Calculated properties

the intermediate in the aqueous cleavage of the Si-O bond of Si(CH3)2(OH)-OSiH3 (a cluster model of a low-k organosilicate) by water (helped by H3PO4), 3 further explicit waters, etchant at 1 mol/L, associative path; at this point: adduct
functional: B3LYP-D4/C-PCM
Si–O(leaving group) distance: 2.112 Å

intermediate 2 of the aqueous Si(OSiH3)F2-OSiH3 + H2SO4 reaction (Si-O bond breaking, cluster model of SiO2), 3 further explicit waters, etchant at 1 mol/L, its parts already together, associative path; at this point: adduct
functional: B3LYP-D4/C-PCM
Si–O(leaving group) distance: 1.887 Å

the second intermediate in the aqueous cleavage of the Si-O bond of Si(OCH3)2(CH2OC(O)(C(CH3)(=CH2)))-OCH3 by acid hydrolysis with H3O⁺, 3 further explicit waters, etchant at 1 mol/L, associative path; at this point: adduct
functional: B3LYP-D4/C-PCM
Si–O(leaving group) distance: 1.931 Å

first transition state in the aqueous cleavage of the Si-O bond of Si(OSiH3)F2-OSiH3 (a cluster model of SiO2) by water (helped by acetic acid), 3 further explicit waters, etchant at 1 mol/L, associative path; at this point: Si-O forms
functional: B3LYP-D4/C-PCM
Si–O(leaving group) distance: 1.602 Å
magnitude of the imaginary vibrational frequency: 168 1/cm
d(Si–O) of the forming bond: 2.315 Å
angle between the forming bond and the leaving-group bond: 84 °

first transition state in the aqueous cleavage of the Si-O bond of SiF3-OSiH3 (a cluster model of SiO2) by two HF, 3 further explicit waters, etchant at 1 mol/L, its parts already together, associative path; at this point: Si-F forms and H transfer
functional: B3LYP-D4/C-PCM
Si–O(leaving group) distance: 1.582 Å
magnitude of the imaginary vibrational frequency: 38 1/cm
d(Si–F) of the forming bond: 2.667 Å
angle between the forming bond and the leaving-group bond: 77 °

first transition state in the aqueous cleavage of the Si-O bond of Si(CH=CH2)(OH)2-OSiH3 (a cluster model of a low-k film or a silane's monolayer) by HF, 3 further explicit waters, etchant at 1 mol/L, associative path; at this point: Si-F forms and 2 H transfers
functional: B3LYP-D4/C-PCM
Si–O(leaving group) distance: 1.707 Å
magnitude of the imaginary vibrational frequency: 457 1/cm
d(Si–F) of the forming bond: 1.951 Å
angle between the forming bond and the leaving-group bond: 176 °

fifth transition state in the aqueous cleavage of the Si-O bond of Si(OH)F2-OSiH3 (a cluster model of SiO2) by two HF, 3 further explicit waters, etchant at 1 mol/L, its parts already together, associative path; at this point: H transfer
functional: B3LYP-D4/C-PCM
Si–O(leaving group) distance: 1.816 Å
magnitude of the imaginary vibrational frequency: 506 1/cm

product complex of the gas-phase ligand exchange Pt(acac)2 + SiH2Cl2 → Pt(acac)Cl + SiH2ClOC(CH3)(CHC(CH3)(O)), singlet; acac: acetylacetonate
functional: ωB97X-D3(BJ)
separation of the silicon and oxygen atoms between which the reaction forms a bond: 1.71 Å
Mayer bond order of the new Si–O bond made by the reaction: 1.59